First-principles data

Within RPBE on r2SCAN geometries, In solute in Ni1 Si2 (No. 225) (rich limits from the elemental reference phases or the onset of spontaneous vacancy formation, neglecting secondary compound phases) (remark: the same calculation in r2SCAN missed its lab check; this route is in doubt) is found to have an activation energy for Si-vacancy-mediated diffusion at equilibrium under Ni-rich conditions, referenced to the most stable site of 1.16 eV and an equilibrium activation energy for diffusion by the Si vacancy mechanism, relative to its most stable site (Si-rich limit) of 1.63 eV.